First-principles data

t-Hf0.5Zr0.5O2:Ba (P42/nmc) with 3.12% Ba on the cation sublattice and 1.56% charge-compensating V_O on the O sublattice, clamped to the polar phase's (001) plane at 0% biaxial strain, in its own lowest orientation, one quasi-random Zr16Hf15BaO63 cell / r2SCAN+rVV10 (remark: the tetragonal cell is distorted, and is tetragonal only on average) / mean Born charge of barium 2.80 e / mean Born charge of hafnium 5.25 e / mean Born charge of zirconium 5.36 e / mean Born charge of oxygen -2.66 e
t-HfO2:Ba (P42/nmc) with 3.12% Ba on the cation sublattice and 1.56% charge-compensating V_O on the O sublattice, clamped to the polar phase's (001) plane at +2% biaxial strain, in its own lowest orientation, one quasi-random Hf31BaO63 cell / r2SCAN+rVV10 (remark: the tetragonal cell is distorted, and is tetragonal only on average) / mean Born charge of barium 2.82 e / mean Born charge of hafnium 5.19 e / mean Born charge of oxygen -2.60 e
Ba- and Mo-codoped o-HfO2 (Pca2₁), Ba at 6.25% and Mo at 6.25% of the cation sublattice, stress-free, one quasi-random Hf28Ba2Mo2O64 cell / r2SCAN+rVV10 / mean Born charge of barium 2.92 e / mean Born charge of hafnium 5.27 e / mean Born charge of molybdenum 6.26 e / mean Born charge of oxygen -2.59 e
P21/c Hf0.5Zr0.5O2 with 6.25% of the cations replaced by Ba, charge-balanced by O vacancies at 3.12% site concentration, stress-free, one quasi-random Hf15Zr15Ba2O62 cell / r2SCAN+rVV10 / mean Born charge of barium 2.88 e / mean Born charge of hafnium 5.15 e / mean Born charge of zirconium 5.20 e / mean Born charge of oxygen -2.60 e
Pca2₁ ZrO2 with 3.12% Ba on cation sites, compensated by vacancies on 1.56% of O sites, (001) film at 0% biaxial strain, one quasi-random Zr31BaO63 cell / r2SCAN+rVV10 / mean Born charge of barium 2.86 e / mean Born charge of zirconium 5.35 e / mean Born charge of oxygen -2.68 e
t-Hf0.25Zr0.75O2:Ba (P42/nmc) with 6.25% Ba on the cation sublattice and 3.12% charge-compensating V_O on the O sublattice, stress-free, one quasi-random Zr23Hf7Ba2O62 cell / r2SCAN+rVV10 (remark: the tetragonal cell is distorted, and is tetragonal only on average) / mean Born charge of barium 2.81 e / mean Born charge of zirconium 5.38 e / mean Born charge of hafnium 5.28 e / mean Born charge of oxygen -2.68 e
P21/c HfO2 with 6.25% of the cations replaced by Ba, charge-balanced by O vacancies at 3.12% site concentration, clamped to the polar phase's (001) plane at 0% biaxial strain, in its own lowest orientation, one quasi-random Hf30Ba2O62 cell / r2SCAN+rVV10 / mean Born charge of barium 2.86 e / mean Born charge of hafnium 5.09 e / mean Born charge of oxygen -2.56 e
Pca2₁ HfO2 with 6.25% Ba on cation sites, compensated by vacancies on 3.12% of O sites, stress-free, one quasi-random Hf30Ba2O62 cell / r2SCAN+rVV10 / mean Born charge of barium 2.86 e / mean Born charge of hafnium 5.16 e / mean Born charge of oxygen -2.59 e
tetragonal (P42/nmc) ZrO2 with Ba on 6.25% of the cation sites and compensating vacancies on 3.12% of the O sites, stress-free, one quasi-random Zr30Ba2O62 cell / r2SCAN+rVV10 (remark: the tetragonal cell is distorted, and is tetragonal only on average) / mean Born charge of barium 2.77 e / mean Born charge of zirconium 5.42 e / mean Born charge of oxygen -2.71 e